Calculated properties

crystal; system; functional; shortest Ag–N bond length, q = +4 [Å]; off-centre displacement of the Ag atom at charge +4 [Å]; shortest Ag–N bond length, q = +2 [Å]; off-centre displacement of the Ag atom at charge +2 [Å]; shortest Ag–N bond length, q = -3 [Å]; off-centre displacement of the Ag atom at charge -3 [Å]
anosovite-type Ta₃N₅; silver-on-tantalum substitution (Ag(Ta)), on the 8f site with 6 N neighbours at a mean 2.09 Å; hybrid DFT (HSE06); 2.03; 0.14; 2.30; 1.56; 2.07; 0.13